MnVSe4 [P2/m] | vdW-DF-cx (remark: doubtful: it includes the strain energy of another functional's geometry) | energy of mixing from MnSe2 and VSe2 in the P-3m1 structure: 19.62 meV/atom